Computed values

Calculations on N on O's site in amorphous InGaZnO4 of low density (5.53 g/cm³) (at an O site originally bonded to In at 2.13 Å, In at 2.16 Å, In at 2.22 Å, In at 2.34 Å) with hybrid DFT (HSE06) (remark: a learned potential made the glass; not checked against measurements, and a related check on crystals missed; one site in one model) yield an O vacancy filling energy relative to ½N₂ (q = 0 empty, q = -1 filled, EF at the CBM, negative if exothermic) of 0.39 eV and an O vacancy filling energy relative to ½N₂ (q = +2 empty, q = -1 filled, EF at the CBM, negative if exothermic) of -0.85 eV.